crystal; space group; theory; remark; result; experimental value
ScCeCSe; P63mc, No. 186; DFT-PBE; -; "mass density 5.98 g/cc; signed distance to the hull of all other phases (positive above) 109 meV atom⁻¹; atomization energy per atom 5.78 eV per atom; DOS(EF) 0.63 per eV per atom"; -
MgSrSi; P4/nmm, No. 129; DFT-r2SCAN; -; net spin moment 0.00 Bohr magnetons per atom; -
AgLi4I5; I-4, No. 82; DFT-PBE; -; volume 33.9 Å3/atom; -
K2PdCl4; P4/mmm; r2SCAN+rVV10; -; formation energy from the elements -1.66 eV per atom; formation enthalpy -1095 kJ/mol (298.15 K)
K2Fe2O(AsO4)2; P-1; r2SCAN+U; -; net spin moment 0.00 Bohr magnetons per atom; -
Cr2Lu3F15; R-3m, No. 166; r2SCAN+U; the magnetic order is undecided; net spin moment 0.00 Bohr magnetons per atom; -
Mn2NaBr6; C2, No. 5; DFT-r2SCAN; -; formation energy from the elements -1.15 eV per atom; -
Pa2NiO6; P42/mnm, No. 136; r2SCAN+U; -; mass density 8.12 g/cc; -